{"compound": "InGa7Te3Se5", "space_group": "P3m1", "method": "DFT-LDA", "computed ε(lowest unoccupied) − ε(highest occupied) [eV]": 0.159}